Calculated properties

Sc3Bi2Se in No. 71, lattice parameters set to Sc3Sb2Se values; HSE06; density of states within about 0.2 eV of the Fermi level 0.313 states/eV per atom
TaRuNi4 in No. 216; AM05; density of states within about 0.2 eV of the Fermi level 1.196 states/eV per atom; spin polarisation near the Fermi level -1.84 %; largest spin moment on one atom 0.267 μB
TiHfB2 in No. 38; HSE06; density of states within about 0.2 eV of the Fermi level 0.351 states/eV per atom; mean Fermi velocity 5.749 10⁵ m/s; shear modulus (Hill average) 193.0 GPa; Young's modulus (Hill average) 444.8 GPa; Poisson's ratio (Hill average) 0.152; longitudinal speed of sound in a polycrystal 7.323 km/s
Y2CuAgSn in Amm2, at 2 GPa; r²SCAN+SOC; density of states within about 0.2 eV of the Fermi level 0.671 states/eV per atom